HfBiTe, 2D sheet by N12-SX (remark: doubtful) → electron work function 4.44 eV
Ni2SnTe2, 2D sheet, 2L, θ = 180°, Te atop Ni by r²SCAN+rVV10 → electron work function 5.06 eV
ordered Sn0.5Ge0.5Te, 2D sheet, 2L, θ = 180°, Sn atop Ge by mTASK (remark: doubtful) → electron work function 4.55 eV
TaSe2, sheet, two layers, parallel, Se over Ta by HSEsol → electron work function 4.81 eV
CoSe, 2D sheet, parallel-stacked bilayer with Se in the hollow position by EV93 → electron work function 3.92 eV
PbSnSe2, 2D sheet, bilayer, one layer rotated by 180°, Pb over deeper-lying Se by HSE (remark: doubtful) → electron work function 5.49 eV
TaNbCSe2, 2D sheet, 2L, θ = 180°, Se atop Nb by r²SCAN+D3(BJ) (remark: doubtful) → electron work function 5.14 eV
MnSeTe, 2D sheet, bilayer, parallel stacking, Se over Te by rVV10 (remark: doubtful) → electron work function 4.64 eV
SnZnS2, 2D sheet, 2L, θ = 180°, S atop S by HSE (remark: doubtful) → electron work function 3.15 eV
PbZnSe2, sheet, two layers, parallel, Se over a hollow by rev-vdW-DF2 (remark: doubtful) → electron work function 2.95 eV
NiTe, 2D sheet, bilayer, one layer rotated by 180°, Te over deeper-lying Te by r²SCAN+D3(BJ) → electron work function 4.72 eV
Mn2SSe2, 2D sheet, parallel-stacked bilayer, Se on top of Se by HSE → electron work function 5.88 eV
Mn2Ga2Se5, 2D sheet, bilayer, one layer rotated by 180°, Se over deeper-lying Se by rVV10 → electron work function 4.24 eV
Ti2PSe2, sheet, two layers, parallel, Se over Ti by rVV10 → electron work function 5.46 eV
ZnSnO3, 2D sheet, bilayer, parallel stacking, O over Zn by r²SCAN+D3(BJ) (remark: doubtful) → electron work function 5.33 eV
Ni3GeTe2, 2D sheet, 2L, θ = 180°, Te atop Te by HSE06+D3(BJ) → electron work function 4.46 eV
Co2AsTe2, 2D sheet, 2L, θ = 180°, Te atop Co by DFT-LDA → electron work function 4.83 eV
Ge2SeTe, sheet, two layers, parallel, Se over a deeper Ge by HSE (remark: doubtful) → electron work function 3.28 eV
NpO2F2, sheet, two layers, parallel, O over O by LDA+U (remark: doubtful) → electron work function 7.75 eV
SnAsSe3, 2D sheet, 2L, θ = 180°, Se atop Se by DFT-LDA → electron work function 5.33 eV
In2O, 2D sheet, bilayer, parallel stacking, In over O by r²SCAN+D3(BJ) → electron work function 4.26 eV